Fd-3m MgIn2S4(100) on I-42m NiSi3P4(100)
functional: r²SCAN+rVV10
minimum interfacial distance: 2.60 Å